Calculated properties

Within r2SCAN, the (102) surface of ErCuSb2 (P4/nmm) is found to have a r2SCAN-calculated energy of nondissociative adsorption of H₂ of -0.19 eV.
BaMo₆Te₃S₃ (P6̄, hexagonal) was studied in r2SCAN+rVV10, where its net spin moment equals 0.00 μB per atom.
Within r2SCAN, CaLaCrTiO₆ (Pc, monoclinic) is found to have a modulus of rigidity of 103 GPa and a modulus of elasticity of 262 GPa.
InGa₂Sb₃ (Cc, monoclinic) was studied in r2SCAN+rVV10, where its modulus of rigidity equals 30 GPa and its modulus of elasticity equals 75 GPa.
Within r2SCAN, CeFeGe₃ (I4mm, tetragonal) is found to have a ρ of 7.40 g/cm3, a decomposition energy (negative if stable) of 18 meV/atom, an E_coh of 4.48 eV/atom and a DOS at the Fermi level of 0.50 per eV per atom.
Within r2SCAN, the (102) face of HgGaAlS₄ (I4̄, tetragonal) is found to have a surface energy γ of 0.57 J/m^2.
WFeB (Pnma) was studied in r2SCAN, where its average volume per atom equals 10.5 Å³ per atom.
Within PET-MAD, on structures that it relaxed and DFT didn't, the (110) face of Co₂VAl (Fm3̄m, cubic) (remark: on (110), N next to V, H to Co and V) is found to have an energy barrier for dissociating gaseous NH₃ on the surface from a machine learning force field (MLFF), with structures optimised by the same model of 0.26 eV, a ΔE‡(NH₃* dissociation, MLIP//MLIP) of 1.08 eV and a transition-state energy for NH₃ dissociation (MLIP energies and geometries) of 0.262 eV.